formula  space group  system  theory  remark  result
WMo3  Cmmm  -4.5% uniaxial strain along [010]  PET-OMAD-S (machine-learned potential)  -  strain energy per atom 26.56 meV atom⁻¹; tension-positive uniaxial stress -12.30 GPa
HfTiS2Se2  -  atomically thin sheet, -0.8% biaxial strain in its plane  GGA-PBEsol  -  strain energy per atom 1.367 meV atom⁻¹; mean in-plane stress (σ_xx + σ_yy)/2 (negative in compression) -0.748 N/m
TaMo  R-3m  +3% biaxial strain in the (0001) plane  rev-vdW-DF2  doubtful  strain energy per atom 29.63 meV atom⁻¹
PbSiGe2  R3m  -3% uniaxial strain along [1-100], other dimensions held  PET-OMat-S (machine-learned potential)  -  strain energy per atom 6.045 meV atom⁻¹; tension-positive uniaxial stress -2.399 GPa
rhombohedral Al4C3  R-3m  +2% uniaxial strain along [0001], other dimensions held  PET-OMAD-S (machine-learned potential)  -  strain energy per atom 4.832 meV atom⁻¹; tension-positive uniaxial stress 6.592 GPa
CaCu5-type YCu5  P6/mmm  -0.5% biaxial strain in the (0001) plane  DFT-LDA  -  strain energy per atom 0.493 meV atom⁻¹; average of the two in-plane principal stresses (tension taken as positive) -0.993 GPa
ScGaAl2N4  P4mm  -3% uniaxial strain along [100], other dimensions held  PET-OMat-S (machine-learned potential)  -  strain energy per atom 13.25 meV atom⁻¹; tension-positive uniaxial stress -15.03 GPa
WMo3S4Se4  P3m1  +1.5% uniaxial strain along [11-20]  PET-MAD-S 1.6+D3(BJ) (machine-learned potential)  -  strain energy per atom 2.369 meV atom⁻¹; tension-positive uniaxial stress 2.675 GPa
ZnIn2  I4/mcm  +1.6% uniaxial strain along [001]  PET-MAD-S 1.6 (machine-learned potential)  -  strain energy per atom 0.370 meV atom⁻¹; tension-positive uniaxial stress 0.329 GPa
WMoB4  R-3m  +1.5% biaxial strain in the (10-10) plane  PET-OMAD-S (machine-learned potential)  -  strain energy per atom 8.089 meV atom⁻¹; average of the two in-plane principal stresses (tension taken as positive) 9.435 GPa
hexagonal-diamond germanium  P63/mmc  -2.4% biaxial strain in the (10-10) plane, other dimensions held  optB86b-vdW  -  strain energy per atom 14.50 meV atom⁻¹; average of the two in-plane principal stresses (tension taken as positive) -4.148 GPa
W3MoS2Se6  Pm  +1.5% uniaxial strain along [010]  DFT-LDA  -  strain energy per atom 2.614 meV atom⁻¹; tension-positive uniaxial stress 2.841 GPa
Mo3TlTe3  P63/m  -1% biaxial strain in the (10-10) plane  SevenNet-l3i5 (machine-learned potential)  -  strain energy per atom 1.440 meV atom⁻¹; average of the two in-plane principal stresses (tension taken as positive) -0.864 GPa
InVO3  R3c  -3.6% uniaxial strain along [0001]  PET-OMat-S (machine-learned potential)  -  strain energy per atom 7.352 meV atom⁻¹; tension-positive uniaxial stress -5.292 GPa
Ag3Cu3Al2  R-3m  -1.2% biaxial strain in the (0001) plane  EAM (force field)  -  strain energy per atom 2.120 meV atom⁻¹; average of the two in-plane principal stresses (tension taken as positive) -1.877 GPa
Be4TeO7  F-43m  -1.5% biaxial strain in the (111) plane, other dimensions held  PET-OMAD-S (machine-learned potential)  -  strain energy per atom 6.073 meV atom⁻¹; average of the two in-plane principal stresses (tension taken as positive) -7.196 GPa